DFT results

Crystal & Space group & Case & Functional & Calculated energy gap between occupied and unoccupied states [eV] & Total spin magnetic moment of the cell [Bohr magnetons] & Largest local magnetic moment (spin contribution) [Bohr magnetons] \\
\hline
ordered Ga1.5Al0.5O3 & R3, no. 146 & nitrogen substitutional on oxygen (N_O) (site 1 of 2), 16.7% N & HSE06@PBE & 2.042 & 1 & 0.278 \\